DFT results

formula, space group, system, functional, result
RbBaOF, P4/mmm, -, hybrid DFT (HSE06), calculated band gap 3.85 eV
hexagonal BaZn(BO₃)F, P6̄, -, DFT (r2SCAN), mass density 4.89 g cm⁻³; formation energy ΔE_cp relative to the most competing phases 8 meV/atom; energy of cohesion 5.54 eV/atom
monoclinic LiCl₃·2H₂O, P2/m, -, DFT (r2SCAN), ε_∞ 2.95
tetragonal SrMg₇P, I4mm, species: O2, DFT (r2SCAN), negative of the reaction energy for O₂ uptake 11.89 eV per molecule; O₂ mass uptake (step 1) 9.7 %
rhombohedral BiCdSe, R3̄m, -, r2SCAN+rVV10, formation energy -0.39 eV/atom
monoclinic CsSbO₂, C2/c, -, DFT (r2SCAN), mass density 4.94 g cm⁻³; formation energy ΔE_cp relative to the most competing phases -41 meV/atom; energy of cohesion 3.86 eV/atom
rhombohedral BiCl₃ (bismuth trichloride), R3̄c, -, r2SCAN+D4, minimum splitting between the top two valence bands near the VBM 1.08 eV; effective hole mass m_h* along the direction of smallest mass 0.44 mₑ; m_h* along the heaviest direction 0.45 mₑ; splitting between the top two valence bands at the VBM 1.21 eV; average effective mass of the heavier carrier 0.57 mₑ; average effective mass m* of the heavier charge carrier relative to that of the lighter one 1.27
cubic caesium antimonide, -, -, hybrid DFT (HSE06), magnetization M 0.00 μ_B/atom
trigonal IrPtB, P3̄m1, -, r2SCAN+D4, mass density 18.15 g cm⁻³; formation energy ΔE_cp relative to the most competing phases 70 meV/atom; N(E_F) 0.35 per eV per atom
triclinic InGa₂Se₃, P1, -, r2SCAN+rVV10, mass density 5.21 g cm⁻³; formation energy ΔE_cp relative to the most competing phases 9 meV/atom; energy of cohesion 3.46 eV/atom
D019 ZrNi₃, P6₃/mmc, -, "phonons alone in r2SCAN, at 300 K", electron MFP at room temperature from r²SCAN 41.0 nm
tetragonal ScPd₃H₂, I4/mmm, -, DFT (r2SCAN), formation energy -0.56 eV/atom
rhombohedral HfOS (hafnium oxysulfide), R3̄m, -, DFT (r2SCAN), calculated band gap 2.77 eV
tetragonal Sr₃ScSbSe₃, P4/mmm, -, hybrid DFT (HSE06), calculated band gap 0.51 eV
tetragonal CaRh₂Be₂, I4/mmm, -, DFT (r2SCAN), magnetization M 0.00 μ_B/atom
B2 ScRh, Pm3̄m, -, "phonons alone in r2SCAN, at 300 K", electron MFP at room temperature from r²SCAN 51.0 nm
orthorhombic Cs₂TiP₂, Ibam, -, DFT (r2SCAN), magnetization M 0.00 μ_B/atom
trigonal BCN, P3m1, -, DFT (r2SCAN), formation energy -0.70 eV/atom
rhombohedral EuAl₂O(BO₃)₂, R32, -, DFT (r2SCAN), mass density 3.38 g cm⁻³; formation energy ΔE_cp relative to the most competing phases 26 meV/atom; energy of cohesion 6.51 eV/atom
tetragonal Li₂S₂ (dilithium disulfide), P4₂/mnm, -, DFT (LDA), absorption length at 30.4 nm (TDDFT) 616.5 nm; absorption length at 58.4 nm (TDDFT) 27.2 nm; TD-DFT reflectivity R at λ = 30.4 nm 0.10 %; TD-DFT reflectivity R at λ = 58.4 nm 4.6 %; absorption length ratio L_abs(30.4 nm)/L_abs(58.4 nm) 22.7
LiCaAl, Pnma, "wavelength: 350, thickness: 10", DFT (PBEsol), lowest of the three principal plasma energies 1.85 eV; second-largest principal plasma energy ħω_p as a fraction of the largest 0.95; reflectance R at λ = 350 nm 59 %; localized surface plasmon resonance quality factor −ε_1/ε_2 at 350 nm 0.88; CIELAB lightness 85; red–green coordinate a* -2
Zr2N2Se, P-3m1, -, HSE06+D3, magnetization M 0.00 μ_B/atom
trigonal Sc₅S₄, P3̄m1, -, PBEsol with the coupling to phonons, Sommerfeld coefficient 26.64 mJ/(mol K²)
tetragonal Li₄Cd₃ZnP₄, P4̄m2, -, DFT (r2SCAN), calculated band gap 1.29 eV